Calculated properties

crystal, space group, case, functional, remark, result
gas-phase reaction SnCl3(OMe) → SnCl3 + OMe, -, -, a collision-limit estimate on ωB97M-V//PBE0-D3(BJ), not checked against measurements, log10 of an upper bound on the high-pressure rate constant in s⁻¹ at 200 °C -13.9; log10 of an upper bound on the high-pressure rate constant in s⁻¹ at 300 °C -8.2; log10 of an upper bound on the high-pressure rate constant in s⁻¹ at 400 °C -4.2
β-gallium oxide, "C2/m, #12", "Zn substitutional on Ga (Zn_Ga), minimum-energy configuration at every charge state", DD-r²SCAN, not checked against measurements, "minimum principal component of the elastic dipole tensor, charge state -1, Fermi level at the valence band maximum (positive for expansion) 3.8 eV; middle eigenvalue of the elastic dipole tensor, charge state -1, E_F at the valence band maximum (positive for lattice expansion) 4.8 eV; most positive principal value of the elastic dipole tensor for charge state -1, Fermi level pinned at the VBM (positive for an expansive defect) 6.1 eV"
gas-phase reaction of RhCl(CO) with CH₃OH giving the oxidative-addition product RhH(CH₃O)Cl(CO), -, -, ωB97X-D3(BJ), -, ΔS of reaction at 1 bar and 298 K -163.4 J/(mol K); zero-point vibrational energy contribution to the heat of reaction -4.0 kJ/mol
elementary step *AlH(Me-amd) → *AlH + *Me-amd on the Al/Sc termination of Al₃Sc(111), -, "Me-amd: N,N'-dimethylacetamidinate", r²SCAN+rVV10//rev-vdW-DF2, the same calculation in rev-vdW-DF2 missed its lab check; DFT didn't follow the whole path, forward activation barrier from the adsorbed reactant 0.66 eV
SiCl₂SiCl₃(ads) on CoSi₂(110) with Co/Si termination, -, -, rev-vdW-DF2, -, "d(Si_ads–Co_surf), shortest 2.23 Å; d(Cl_ads–Co_surf), shortest 2.46 Å; longest Cl-Si bond length in the adsorbate 2.14 Å; d(Si–Si) in the adsorbate 2.38 Å"
Ru(0001) slab with an ordered (2×2) overlayer of O adatoms in threefold hcp positions (¼ monolayer), -, "surface Ru atom (bonded to 9 Ru, and to Cl of the adsorbate; 1.2 Å below the adsorbate-free surface's top heavy atom; one of 2 alike) beside reacted SiH2Cl2 (split into ClHSi (on O and Ru), H (on Ru) and Cl (on Ru)), adsorbed at an areal density of 0.99/nm²", RPBE ΔSCF on r²SCAN+rVV10 geometries, "its lab check passed, but had no case like this; other products may be lower", "Ru 3d5/2 binding energy (referenced to the Fermi level, calibrated to one measured line) 279.71 eV; Ru 3d5/2 chemical shift referenced to the substrate's own Ru 3d5/2 line -0.29 eV"
monoclinic HfO2, P21/c, "vacancy of O next to interstitial H, charge +1, at a 3-fold site of O, C1 symmetry", PBEsol at r²SCAN's lattice, the H fills the vacancy, average distance between the defect H atom and 2 neighboring Hf atoms 2.141 Å
amorphous phase of In-Ga-Zn-O with 2:1:1 cation stoichiometry, -, "In atom (with a share of the trapped electrons; neighbours O at 2.12, 2.15, 2.18 and 2.29 Å; nearest metal Ga at 2.66 Å; 1.68 Å from the defect) at an O vacancy holding one H (charge -1; as H on metal; the missing O was bonded to 3 In and 1 Zn; nearest metals Ga at 1.6 Å, In at 1.7 Å, In at 2.4 Å, Zn at 3.0 Å and In at 3.6 Å)", r2SCAN, "a learned potential made the glass; metals trap two of the electrons, and in HSE06 such forms are almost never as stable as charge +1", "gain ΔN_s in sphere-integrated s-state occupation, referenced to the same atom in the defect-free system 0.10"
α-cristobalite SiO2(101) with 4.9 single silanols per nm², -, "band of the O-H stretch of weakly hydrogen-bonded OH bonded to Si (2 modes per cell) at the reacting site before the step O-H* + HfBr4 → O-HfBr3* + HBr, 1.6 nm² cell", rev-vdW-DF2, such values missed their lab check in r2SCAN+rVV10, intensity-weighted ⟨ν̃_harm⟩ 3539 cm⁻¹
amorphous HfSiO4, -, "reaction Si-O + H2O → Si-OH + H-O of one molecule with one Si-O bond, at one 1.62 Å bond picked as typical, with the attacked Si bonded to 4 O, and the leaving O to 2 Si at an angle of 133° to the bond, at the transition state", r²SCAN+rVV10, a learned potential made the glass, atoms-in-molecules (AIM) charge on the Si undergoing attack 3.25 e; QTAIM charge of the leaving O atom -1.52 e; q_Bader(O of the molecule) -1.36 e; Bader charge q(H) of the transferred atom 0.64 e
gaseous WFCl, -, name: chlorofluorotungsten, r²SCAN-D4//ωB97X-D3(BJ), not checked against measurements; a ground state's spin is unsure, ionization energy (adiabatic) 7.82 eV; vertical electron affinity 1.29 eV; adiabatic EA 1.65 eV; negative-ion vertical detachment energy 1.62 eV
"2×1-reconstructed Si(001), otherwise H-terminated", -, "reaction Ge2H6(g) → GeH3* + GeH3* (dissociative adsorption; GeH3 goes to the Si atom and GeH3 to the C atom) at the two atoms of one dimer (bare Si and bare C), 2.36 nm² surface cell", ωB97M-V//r²SCAN+rVV10 with a CCSD(T) cluster correction, not checked against measurements; other bonds change too; the product isn't quite the equation's, energy change on going from the separated reactants to the product -1.05 eV